{"formula": "tetragonal Y3ZnAlIn", "sg": "I4/mmm, No. 139", "xc": "DFT (LDA)", "remark": "doubtful: it includes the strain energy of another functional's geometry", "mixing energy relative to Y3ZnAl2 and Y3ZnIn2 in the P4/mmm structure [meV per atom]": 9.514}
{"formula": "tetragonal Al3PAs2", "sg": "I-4m2, No. 119", "case": "(001)-plane biaxial strain: -2%", "xc": "DFT-HSE06", "calculated bandgap [eV]": 1.97}
{"formula": "tetragonal BaAuZn2Sn", "sg": "I4mm, No. 107", "xc": "LAK", "remark": "doubtful: it includes the strain energy of another functional's geometry", "ΔH_f [eV per atom]": -0.43}
{"formula": "cubic Ti2MoCu", "sg": "Fm-3m, No. 225", "xc": "AM05", "average DOS within approximately ±0.2 eV of the Fermi level [states/eV per atom]": 0.776, "mean carrier speed at the Fermi energy [10⁵ m/s]": 3.730}